r2SCAN meta-GGA gives a substitutionally disordered alloy of Nb2.25Ta0.75B4 [Immm, no. 71] a ΔH_f of -0.84 eV per atom.
HSE06 hybrid DFT predicts that the silver-silicon pair (Ag_Zn–Si_Zn) in wurtzite zinc oxide [P63mc, no. 186] has an E_b for Fermi energy at the valence band edge (energy cost of separating the pair) of 0.12 eV, an E_b for Fermi energy at mid-gap (energy cost of separating the pair) of 1.15 eV, an E_b for Fermi energy at the conduction band edge (energy cost of separating the pair) of 1.15 eV and an E_b for neutral defects (energy cost of separating the pair) of 2.55 eV.
DD-RSH-CAM predicts that interstitial Cu in Cu2WO4 [P-1] has a (+/0) thermodynamic transition level above the valence band edge of 2.19 eV and a (+/0) thermodynamic transition level below the conduction band edge of 1.05 eV.
r2SCAN with HSE06 band edges predicts that a tellurium-on-antimony substitution in Li3DySb2 [P-3m1, no. 164] (in the growth environment that most promotes this defect) has a formation energy at the VBM for charge state +1 of 0.14 eV and a formation energy at the VBM for charge state 0 of 0.26 eV.